{"compound": "Ir7Al", "space_group": "Cmmm", "method": "r2SCAN meta-GGA", "theoretical energy band gap [eV]": 0.00}